Calculated properties

Task: estimate the TPSS result for FrKScAgCl6 [F-43m, cubic].
Answer: enthalpy of formation -1.78 eV atom⁻¹

Q: What does rev-vdW-DF2 give for La5IrGa2 [Pbam, orthorhombic]?
A: The mean density of states in a window of roughly ±0.4 eV centred on EF is 1.054 states/eV per atom.

Q: What does r2SCAN give for a neutral barium vacancy (3-fold site) in Ba2GaSnP [P-1, triclinic] (30-atom cell, μi = μi(pure element))?
A: The formation energy is 4.58 eV.

Task: estimate the HSE06 result for a (010)-oriented surface of CuZn3Ga [Cmcm, orthorhombic] (5.7 Å slab).
Answer: calculated bandgap 0.00 eV

Q: What does HISS+SOC give for the (100) surface of Al5P4Sb [I-4] (4.4 Å film)?
A: The calculated minimum direct band gap is 0.925 eV.

Task: estimate the r2SCAN result for Mn4Fe8CoNi [C2, monoclinic].
Answer: enthalpy of formation 0.09 eV atom⁻¹

Q: What does HSE06 give for a (001)-oriented surface of ZnAs2 (zinc diarsenide) [P21/c, monoclinic] (3.9 Å slab)?
A: The E_surf is 0.50 J/m2.

Q: What does PBEsol give for a neutral tin vacancy (site 2 of 5) in Sn5Ge3Si4 [Pm, monoclinic] (24-atom cell, μi = μi(pure element))?
A: The formation energy is 1.54 eV.

Task: estimate the r2SCAN result for a tantalum-on-vanadium substitution (9-fold site) in V3Al [P4/mmm, tetragonal] (dopant: Ta, 8.33%).
Answer: cell length a 3.096 Å, c lattice constant 5.863 Å, avg. dopant–NN distance (9 neighbors) 2.722 Å and ΔV/V (per-atom volumes) 2.165 %

Q: What does LDA give for a (11-20)-oriented surface of LaScO3 (lanthanum scandate) [P-6m2, hexagonal] (8.9 Å slab)?
A: The CBM depth below vacuum is 4.38 eV.

Q: What does SOGGA give for HMnCl3 [P-1] (remark: not the ground state; doubtful)?
A: The direction-averaged hole mass mh (harmonic mean) is 1.475 mₑ.

Q: What does HISS give for an indium-on-platinum substitution in Sr3CuPtO6 [C2/c, monoclinic] (substituted fraction x = 1/4) (remark: not the ground state; doubtful)?
A: The calculated max. energy gap near EF is 2.581 eV.

Q: What does PBEsol give for Zn3SnSi2O9 [C2, monoclinic]?
A: The mixing energy relative to ZnSiO3 and ZnSnO3 in the Amm2 structure is -6.410 meV/atom.

Q: What does HSE06 give for the (110) surface of SrV3O8 [C2/m] (4.7 Å film)?
A: The CBM depth below vacuum is 4.84 eV.

Task: estimate the HSEsol result for the (110) surface of La5Ag3 [P4/mmm] (5.3 Å film).
Answer: calculated bandgap 0.00 eV

Task: estimate the LDA result for a (100)-oriented surface of CdHg4Se3Te2 [Imm2, orthorhombic] (6.7 Å slab) (remark: doubtful: it includes the strain energy of another functional's geometry).
Answer: E_surf 0.37 J/m2